Calculated properties

| Formula | Space group | Method | Volume [Å³ per atom] |
|---|---|---|---|
| Sr$_{2}$FeO$_{2}$F$_{2}$ | I4/mmm | HSE03 | 14.9 |